Computed values

Task: estimate the r²SCAN result for neutral Vac_Co in Ti3Co2Ga3 in P31m (24-atom cell).
Answer: mean density of states in a window of roughly ±0.4 eV centred on EF 0.580 states/eV per atom

Task: estimate the GGA-PBEsol result for neutral C_i in AuAl7 in Fm-3m (64-atom cell).
Answer: mean density of states in a window of roughly ±0.4 eV centred on EF 0.371 states/eV per atom